Calculated properties

MnW3 [Fm-3m, no. 225] was studied in PBEsol (remark: doubtful), where its ΔH_mix from the Im-3m end members W and Mn equals 98.47 meV/atom.